DFT results

* W2GeSi3 in P2/m: r2SCAN meta-GGA density of states within about 0.4 eV of the Fermi level 0.123 states/eV per atom